intermetallic Ru₂NiAl₃ in P4/mmm by optB88-vdW -> formation energy -0.7 eV atom⁻¹
V₆N (vanadium nitride) in P3̄1m by RPA@r2SCAN -> formation energy -0.3 eV atom⁻¹
Ca₄As₂ClI in R3̄m by PBEsol+D3(BJ) -> formation energy -1.7 eV atom⁻¹
SrPbSO₆ in P312 by r²SCAN -> formation energy -1.4 eV atom⁻¹